ordered Hg0.25Cd0.75Te [P-4m2], (114) surface, HgCd3Te4-terminated, with HgCd3Te4 beneath, from the bulk band edges
functional: r2SCAN+rVV10
electron affinity χ: 4.7 eV

Ba4WN4Cl2 [P21/m], (101) surface, terminated by Cl (out of BaCl), with a half-occupied layer of Ba, Ba (out of BaCl) and BaN2Cl beneath, from the bulk band edges
functional: r2SCAN+rVV10
electron affinity χ: 0.9 eV